DFT results

monoclinic SnS3 (P2_1/m, #11), at 1.5 GPa by QSGW -> computed minimum direct energy gap 0.870 eV, optical transition energy (median) 2.802 eV
rhombohedral KPF6 (R-3, #148) by HSE06 -> computed minimum direct energy gap 9.741 eV, directional harmonic mean hole mass ⟨1/mh*⟩⁻¹ 4.464 mₑ